Computed values

## In₄Te₂SeS (space group #156)
MACE-MPA-0+D3(BJ) (machine-learned potential) results
incompressibility: 24 GPa

## Rh-Co-Ni compound RhCo₄Ni (space group #156), [1-100] axis strained by +2.25%, remaining dimensions unchanged
BLYP results
density of states within about 0.2 eV of the Fermi energy: 1.231 states/eV per atom
spin polarisation near the Fermi level: -51.67 %
highest spin moment of any atom: 1.724 μB